{"formula": "In2CdSr3", "sg": "P4/mmm, tetragonal", "xc": "DFT-LDA", "density of states within about 0.2 eV of the Fermi energy [states/eV per atom]": 0.644}
{"formula": "Hf4N2AsSb", "sg": "P-6m2", "xc": "HSE06 hybrid DFT", "density of states within about 0.2 eV of the Fermi energy [states/eV per atom]": 0.256}
{"formula": "Ge3C", "sg": "R-3m", "case": "+1.6% biaxial strain in the (0001) plane", "xc": "HSE06 hybrid DFT", "density of states within about 0.2 eV of the Fermi energy [states/eV per atom]": 0.059, "energy relative to the unstrained structure [meV/atom]": 6.038, "average in-plane stress (tensile positive) [GPa]": 3.409}
{"formula": "ordered Zr2.5Ti0.5Sn", "sg": "I4/mmm, tetragonal", "case": "+4.5% [001]/[110] shear strain", "xc": "LAK", "density of states within about 0.2 eV of the Fermi energy [states/eV per atom]": 1.076, "energy relative to the unstrained structure [meV/atom]": 11.60, "shear stress component [GPa]": 3.621}
{"formula": "Ag2Pd3Sn2", "sg": "R3m", "xc": "OFR2", "density of states within about 0.2 eV of the Fermi energy [states/eV per atom]": 0.310}
{"formula": "In2Au2B", "sg": "Immm, orthorhombic", "xc": "OFR2", "density of states within about 0.2 eV of the Fermi energy [states/eV per atom]": 0.299}
{"formula": "Ta2Ir", "sg": "I4/mmm", "xc": "r2SCAN+D3(BJ)+SOC", "density of states within about 0.2 eV of the Fermi energy [states/eV per atom]": 0.787, "⟨vF⟩ [10⁵ m/s]": 5.222}
{"formula": "ordered W1.5Mo0.5Ru", "sg": "Cmmm, orthorhombic", "xc": "r2SCAN+SOC", "density of states within about 0.2 eV of the Fermi energy [states/eV per atom]": 0.764}
{"formula": "Ti4CO", "sg": "P2/m, monoclinic", "case": "at the lattice parameters of Zr4CO", "xc": "GGA-PBEsol", "density of states within about 0.2 eV of the Fermi energy [states/eV per atom]": 1.042}
{"formula": "Ni2ZrSi2", "sg": "I4/mmm, tetragonal", "xc": "GGA-PBEsol", "density of states within about 0.2 eV of the Fermi energy [states/eV per atom]": 0.591}
{"formula": "Mo5Ta", "sg": "Cmmm, orthorhombic", "xc": "r2SCAN meta-GGA", "density of states within about 0.2 eV of the Fermi energy [states/eV per atom]": 0.472}
{"formula": "Ta2Si", "sg": "I4/mcm, tetragonal", "case": "+1.2% [100] uniaxial strain", "xc": "r2SCAN meta-GGA", "density of states within about 0.2 eV of the Fermi energy [states/eV per atom]": 0.498, "energy relative to the unstrained structure [meV/atom]": 1.759, "stress along the uniaxial loading direction (positive for tension) [GPa]": 3.007}